- Mo2K2O7 (P-1): HSE06 calculated bandgap energy 4.87 eV
- BiBa2TlO6 (P21/c): HSE06 calculated bandgap energy 0.62 eV